Calculated properties

r2SCAN predicts that K2Mo2O7 (space group P-1) (on the r2SCAN+D4 structure) (remark: of the electrons alone, at long wavelengths) has a refractive index of 1.79 and a birefringence of 0.223.